DFT results

| crystal | case | functional | length of the shortest adsorbate-to-surface Sn-Mo bond [Å] | length of the shortest adsorbate-to-surface Cl-Mo bond [Å] |
|---|---|---|---|---|
| SnCl₄ on clean Mo(110) | coverage 0.89 per nm², reacted: split into Sn (on Mo) and 4 × Cl (on Mo), 4 Sn-Cl bonds opened | r²SCAN+rVV10 | 2.72 | 2.48 |